- hexagonal Pd<sub>2</sub>CuIn (P-6m2, hexagonal): PET-MAD-S 1.6 (machine-learned potential) average volume per atom 17.8 Å³/atom
- rock-salt tin monosulfide: PBEsol calculated density 5.283 g/cm3, ⟨d<sub>NN</sub>⟩ 2.872 Å, lattice parameter a 5.744 Å, mean distance d<sub>avg</sub> of the 6 nearest atoms from the Sn site 2.872 Å [lab value: a = 5.8 Å (NaCl type, 298 K); SnS (orthorhombic, Pnma): density = 5.2 g/cm³]
- trigonal InBN<sub>2</sub> (P3m1, trigonal): PBE (remark: doubtful: the cell is unstable against strain in DFT) elastic modulus C<sub>11</sub> -334.1 GPa, elastic modulus C<sub>12</sub> 661.3 GPa, elastic modulus C<sub>13</sub> 99.31 GPa, elastic modulus C<sub>33</sub> 521.3 GPa, elastic modulus C<sub>44</sub> 22.80 GPa
- orthorhombic Ba1 Hf2 O6 Sr1 (Amm2, No. 38), (001) biaxial strain, ε = +1%: mBJ effective mass of electrons 0.54 m₀